Calculated properties

Mo(110), with half a layer of O in threefold hollows (2×1), reaction ZnEt2 → ZnEt* + Et* (dissociative adsorption), 1.12 nm² cell / r²SCAN+rVV10 / transition-state Bader charge of the reacting Mo atom 0.55 e / transition-state Bader charge of the reacting Zn atom 0.61 e / transition-state Bader charge of the reacting C atom -0.42 e
W(110) (clean surface), reaction Mo(NMe2)4 → Mo(NMe2)3* + NMe2* (Mo(NMe2)4 = tetrakis(dimethylamido)molybdenum) at a full inhibitor layer of butanethiol (bound by BuSH → C4H9* + S* + ½ H2; 2.7 per nm²), less one molecule per cell,, cell footprint 1.48 nm² / r²SCAN+rVV10 (remark: the inhibitors move aside, over an unknown barrier) / transition-state Bader charge of the reacting Mo atom 1.33 e / transition-state Bader charge of the reacting N atom -1.16 e
amorphous SiO2 with 4.1 OH per nm², reaction O-H* + MoCl5 → O-MoCl4* + HCl at a full inhibitor layer of benzotriazole (bound by benzotriazole + OH* → C6H4N3* + H2O; 2.1 per nm²), less one molecule per cell,, 1.45 nm² cell / r²SCAN+rVV10 (remark: one patch of a glass that a learned potential made; the reference layer relaxed to a lower form; the slab has a lower form) / transition-state Bader charge of the reacting Mo atom 2.20 e / transition-state Bader charge of the reacting Cl atom -0.49 e